Calculated properties

formula  symmetry  system  method  remark  result
Si₂N₂O  Cmc2₁  phosphorus on the silicon site, minimum-energy configuration at every charge state  HSE06  not checked against measurements  ε(+/−) − E_v 4.65 eV; pressure coefficient of the (+1/-1) transition level relative to the valence band maximum 45 meV/GPa; pressure coefficient of E_C − ε(+1/-1) 13 meV/GPa
3C-SiC  F-43m  Fe on Si's site, in its lowest form at each charge  r2SCAN  the spin is unsure; not checked against measurements  ε(+/0) − E_v 0.66 eV; pressure coefficient of the (+1/0) transition level relative to the valence band maximum 16 meV/GPa; pressure coefficient of E_C − ε(+1/0) -19 meV/GPa